DFT-r2SCAN gives orthorhombic Ag1 K1 S3 Zr1 (Cmcm, no. 63) an optical dielectric constant calculated with r2SCAN of 6.75.

DFT-r2SCAN predicts that hexagonal Co1 Sn2 Zr6 (P-62m, no. 189) has a net magnetization of 0.00 Bohr magnetons per atom.